When the (110) surface of β1-Cu3Al (Fm-3m) is calculated with the study of adsorption in HSE06+D4 (starting from r²SCAN's structures), the HSE06-D4 adsorption energy of COOH is -1.10 eV, the ΔEad(COOH) − ΔEad(HCOO) from D4-corrected HSE06 is 0.92 eV and the HSE06-D4 adsorption energy of HCOO is -2.03 eV.
When a (1 1 0)-oriented Ni2AlSi surface (Fm-3m, cubic) is calculated with the study of adsorption in HSE06+D4 (starting from r²SCAN's structures), the HSE06-D4 adsorption energy of COOH is -1.49 eV, the HSE06-D4 adsorption energy of HCOO is -2.02 eV and the ΔEad(COOH) − ΔEad(HCOO) from D4-corrected HSE06 is 0.53 eV.
We ran the study of adsorption in HSE06+D4 (starting from r²SCAN's structures) on a (0001)-oriented Sc3Hf6Ti3AsTe23 surface (P31m, trigonal) and found that its HSE06-D4 adsorption energy of COOH is -1.11 eV, its HSE06-D4 adsorption energy of HCOO is -0.93 eV and its ΔEad(COOH) − ΔEad(HCOO) from D4-corrected HSE06 is -0.18 eV.
We ran the study of adsorption in HSE06+D4 (starting from r²SCAN's structures) on a (1 1 0)-oriented Ni2ZnAl surface (Fm-3m, cubic) and found that its HSE06-D4 adsorption energy of COOH is -1.70 eV, its HSE06-D4 adsorption energy of HCOO is -2.01 eV and its ΔEad(COOH) − ΔEad(HCOO) from D4-corrected HSE06 is 0.31 eV.